r2SCAN on HSE06 geometries predicts that the Si_Hf-Sc_Hf complex in ferroelectric orthorhombic hafnium oxide (charge -2, spin 1/2, about C1 symmetry) (remark: the electron may be partly the host's own) has a combined contribution of all hafnium atoms to the net spin magnetisation of 0.05 electrons, a combined contribution of all oxygen atoms to the net spin magnetisation of 0.34 electrons, a combined contribution of all scandium atoms to the net spin magnetisation of 0.01 electrons and a combined contribution of all silicon atoms to the net spin magnetisation of 0.60 electrons.